Simulation summary

r²SCAN+SOC predicts that orthorhombic AlB₃P₂Sb₂ (Cmm2) (at 12 GPa) has a density of states within about 0.2 eV of the Fermi level of 0.035 states/eV per atom.
GFN1-xTB (tight binding) gives wurtzite carborundum (+1.2% shear strain between [11-20] and [1-100]) an energy relative to the unstrained cell of 0.698 meV/atom and a shear stress of 1.651 GPa.
HSE06 gives ZrMo3C4 (I4/mmm) (on the lattice of ZrTa3C4) a calculated band gap of 0.00 eV.
PBEsol predicts that orthorhombic Br₂ClRb₃ (Cmcm) has a bulk modulus of 14 GPa.
LDA gives cubic LiLuNiSn (F4̄3m) (-1% biaxial strain in the (001) plane) a calculated smallest direct gap of 1.026 eV.
PBEsol predicts that half-Heusler AsIrTi has a volume of 16.9 Å³/atom.
r²SCAN predicts that BeInAlSeS3 (P1) has a density of 3.548 g/cm³, a mean distance to the nearest neighbour of 2.211 Å, a lattice constant a of 5.448 Å, a lattice constant b of 5.473 Å, a lattice constant c of 6.342 Å and a mean distance from Se to its 3 nearest neighbours of 2.409 Å.
TM predicts that tetragonal P₂SrZn₂ (I4/mmm) has a volume of 19.4 Å³/atom.
HSE06 predicts that cubic AuF₆K₂Na (Fm3̄m) (remark: doubtful: a missing or small moment may come from starting with too little spin, or none) has a lowest optical phonon at the zone centre (negative if imaginary) of -2293 cm⁻¹.
r²SCAN gives Cs2RbGaF6 (R-3) (remark: doubtful) a mean electron effective mass of 0.45 m_e.
TM gives trigonal Bi₄P₂S₃ (P3̄m1) (remark: doubtful: it includes the strain energy of another functional's geometry) a formation energy of -0.20 eV/atom.
HSE06 gives tetragonal AsBrMgSr (P4/nmm) (on the lattice of BaMgAsBr) a calculated band gap of 1.72 eV.
SevenNet-0 (machine-learned potential) predicts that trigonal Mn₂O₆Ti (P3̄1m) (remark: not the ground state; without LO-TO splitting) has a highest zone-center phonon frequency of 665 cm-1.
HSE06 gives tetragonal FePdPt₂ (P4/mmm) (-1.5% uniaxial strain along [110]) a volume of 14.5 Å³/atom.
PBEsol predicts that tetragonal Au₃Ta (P4/mmm) has a resistivity from phonons at 300 K (in the basal plane) of 9.085 μΩ cm, a resistivity from phonons at 300 K (along c) of 16.18 μΩ cm, an electron-phonon coupling constant λ of 0.364 and an electrons' mean free path at 300 K of 9.318 nm.
LDA gives trigonal PtS₃SeTi (P3m1) (-0.8% biaxial strain in the (0001) plane) a volume of 18.1 Å³/atom.